Computed values

When polar orthorhombic (Pca21) ZrO2 with Sc on 3.12% of the cation sites and F on 1.56% of the anion sites (stress-free, one quasi-random Zr31ScO63F cell) is calculated with r2SCAN (remark: not checked against measurements), the Hill bulk modulus is 204 GPa and the Hill shear modulus is 106 GPa.
When Hf<sub>0.5</sub>Zr<sub>0.5</sub>O<sub>2</sub>:Ba (6.25 cat%) in the monoclinic P21/c phase with compensating V_O on 3.12% of sites (cell and ions relaxed to zero stress, single Hf<sub>15</sub>Zr<sub>15</sub>Ba<sub>2</sub>O<sub>62</sub> SQS cell) is calculated with r²SCAN+rVV10 (remark: not checked against measurements), the Hill bulk modulus is 157 GPa and the Hill shear modulus is 90 GPa.